GGA-PBEsol gives the (010) surface of CoTiRhSe4 (cobalt titanium rhodium selenide) (Cm, #8) (film 5.2 angstroms in thickness) an electronic density of states near the Fermi level (within about 0.2 eV) of 0.513 states/eV per atom, a spin polarisation in the vicinity of the Fermi level of -16.38 % and a maximum spin magnetic moment on a single atom of 0.274 μ_B.

r²SCAN gives the (100) surface of HfPt2Si2 (hafnium platinum silicide) (I4/mmm, #139) (film 7.9 angstroms in thickness) an electronic density of states near the Fermi level (within about 0.2 eV) of 0.428 states/eV per atom.